ZB indium phosphide, Rh$_\text{In}$ defect, global-minimum configuration found for each charge state
functional: r2SCAN
Ω$_{rel}$ for q = +1 with E$_F$ at the valence-band maximum: -15.6 Å3
relaxation volume for q = +1, E$_F$ at the CBM: -1.9 Å3
min. slope of formation energy vs. (001) biaxial tensile strain across orientational variants of the defect, q = +1, E$_F$ = VBM: 28 meV/%
maximum dE_f/dε over defect orientations for biaxial tensile strain in the (001) plane, q = +1, E$_F$ at the VBM: 76 meV/%
rate of change of the formation energy with uniaxial-stress tensile strain along [110], q = +1, Fermi energy at the valence band edge, lowest value over orientations: -15 meV/%
maximum strain derivative of the defect formation energy over orientations, uniaxial tension along [110], charge state +1, Fermi level at the VBM: 43 meV/%

cubic tantalum in Im$\bar{3}$m, randomly distributed Br_Ta substitutional defects, 3.0 defects per 100 lattice sites
functional: r2SCAN on PBEsol geometries
approximate relative contribution of tantalum to the PDOS at E$_F$: 100 %
approximate relative contribution of bromine to the PDOS at E$_F$: 0.0 %

non-crystalline Ga-Zn oxide of metal composition Ga:Zn = 2:1, O atom (bonded to 3 Ga at 1.88 to 1.90 Å), quenched sample no. 4, free of defects
functional: HSE06 on r2SCAN geometries
remark: such values missed their lab check; a learned potential made the glass
nuclear quadrupole coupling constant C_Q of ¹⁷O: 6.20 MHz

gaseous PtCpMe3⁺, doublet, cation of: (cyclopentadienyl)trimethylplatinum
functional: ωB97X-D3(BJ)
shortest distance from the central platinum atom to a ligand carbon atom: 2.037 Å
longest Pt–C distance from the central atom to a ligand: 2.367 Å
smallest ∠(C–Pt–C): 83 °
maximum C-Pt-C angle: 92 °
C-Pt-Cp angle (min.): 118 °
largest C–Pt–Cg angle (Cg = Cp ring centroid): 131 °

adsorbate-free cubic-phase TaN(100) with structural distortion, C atom (bonded to 3 H and Si; one of 3 alike) of intact adsorbed SiMe3(OMe), surface coverage 0.65 nm⁻²
functional: r2SCAN on r2SCAN+rVV10 geometries
remark: the thin slab distorts; the surface is metastable, as it has a lower form; at best metastable, as a reacted form is lower
Bader charge on C in the ground state: -0.69 e
difference between the highest and lowest initial-state C 1s shifts of like atoms: 0.31 eV

Si(100)-(2×1) with the dangling bond of each dimer atom saturated by H, band of the Si-H stretch of SiH bonded to three Si (5 modes per cell) at the reacting site before the step Si-H* + MoOCl4 → Si-MoOCl3* + HCl, in-plane cell area of 1.2 nm²
functional: PBEsol
remark: not checked against measurements; rough, from few k-points
IR band intensity per simulation cell (sum over both field directions parallel to the surface): 94 km/mol

a-Si:H with 10 at.% H (H$_{12}$Si$_{108}$ model), reaction Si-H + HCl → Si-Cl + H2 of one molecule with one Si-H bond, for a typical Si–H bond of 1.5 Å, d(Si–H) = 1.50 Å and d(Si–Si) = 2.38, 2.39, 2.41 Å at the attacked Si, departing H coordinated to 1 Si
functional: r2SCAN+rVV10
remark: this method missed its lab check on reaction energies; a learned potential made the glass; some cells of the glass have a lower form
E$_{products}$ − E$_{reactants}$ (free molecule and empty glass as reactants, byproduct removed to the gas phase): -0.25 eV

gas-phase silylation Ru(Me-amd)2(CO)2 + SiH2Cl2 → Ru(Me-amd)(SiHCl2)(CO)2 + HMe-amd, HMe-amd: N,N'-dimethylacetamidine, Me-amd: N,N'-dimethylacetamidinate
functional: ωB97M-V//ωB97X-D3(BJ)
remark: not checked against measurements; part of the path wasn't followed, so the barrier may be higher
ΔH‡(298 K) relative to separated reactants on the singlet surface: 40.2 kJ mol⁻¹

(0001)-oriented wurtzite Al$_{0.67}$Sc$_{0.33}$N between shorted (110)-oriented molybdenum electrodes, 8 cation planes thick, ordered alloy with zigzag chains of the rarer cation, bcc Mo strained to fit the film, abrupt single-domain model, with Ta in place of the metal of the electrode's first plane at its top interface, polarized toward the top interface, planes counted from the interface that the polarization points away from
functional: r2SCAN+rVV10
remark: not checked against measurements
average Bader charge of the cations in cation plane 1: 2.18 e
average Bader charge of the cations in cation plane 2: 2.23 e
average Bader charge of the cations in cation plane 3: 2.23 e
average Bader charge of the cations in cation plane 4: 2.23 e
average Bader charge of the cations in cation plane 5: 2.23 e
average Bader charge of the cations in cation plane 6: 2.22 e

θ-Al2O3 in C2/m, N on O's site, on the O site with 3 Al neighbours at a mean 1.79 Å, net spin 1 μB at charge 0 and 0 μB at charge -1, in a metastable form at charge -1
functional: DD-r2SCAN
remark: such barriers missed their lab check, and real ones can be far lower
height of the crossing point above the initial-state minimum in the configuration coordinate diagram, electron capture at q = 0: 1.26 eV
Marcus barrier height for electron trapping at the defect with charge 0: 1.28 eV
classical activation energy for hole capture at charge -1, from the CC diagram: 2.06 eV
Marcus barrier for hole capture in charge state -1: 1.84 eV

N vacancy near the interface of Si$_3$N$_4$ on the polar faces of Al$_{0.25}$Ga$_{0.75}$N, within amorphous Si$_3$N$_4$, 5.0 Å from interface 1 (Al$_{0.25}$Ga$_{0.75}$N (0001), metal face, against Si$_3$N$_4$), 3 Si neighbours at the site
functional: r2SCAN
remark: one site in one model; includes a wider rearrangement of the stack; the same calculation in HSE06 missed its lab check
effective Hubbard correlation energy U of the defect at charge 0: 0.73 eV

amorphous InGaZnO4 with 6.9 OH per nm², band of the O-H stretch of hydrogen-bonded OH bonded to Ga and In (one mode per cell) at the reacting site before the step O-H* + AlMe3 → O-AlMe2* + CH4, 1.2 nm² cell
functional: PBEsol
remark: not checked against measurements; one small patch, and a learned potential made the glass
I$_{IR}$ per cell (E ⊥ surface): 8.9 km/mol